Calculated properties

Compound; Method; Remark; log10(k∞/cm³ molecule⁻¹ s⁻¹) at 100 °C; log10(k∞/cm³ molecule⁻¹ s⁻¹) at 200 °C; log10(k∞/cm³ molecule⁻¹ s⁻¹) at 300 °C; log10(k∞/cm³ molecule⁻¹ s⁻¹) at 400 °C
gas-phase reaction MoO2F2 + HCl → MoO2ClF + HF; transition-state theory with Eckart tunneling on PW6B95-D3(BJ)//ωB97X-D3(BJ); the same calculation in ωB97M-V missed its lab check on rates; -19.1; -17.9; -17.0; -16.4